DFT results

With HISS, we obtain for NiO (R3̄m, no. 166) a highest spin moment of any atom of 1.733 Bohr magnetons. In experiments on it, the ordered moment is 2 μB (rhombohedral, for Ni, neutron diffraction).
With HSE06, we obtain for Sr₂Cr₂OSe₂F₂ (I4/mmm, no. 139) (at 12 GPa) a highest spin moment of any atom of 3.234 Bohr magnetons.
Calculations on La2Cr2O3S2 (I4/mmm) with HSE06 (remark: not the ground state) yield a highest spin moment of any atom of 3.279 Bohr magnetons.
Calculations on Ba₂CrNbSO₅ (I4mm, no. 107) with r2SCAN (remark: not the ground state) yield a highest spin moment of any atom of 2.603 Bohr magnetons.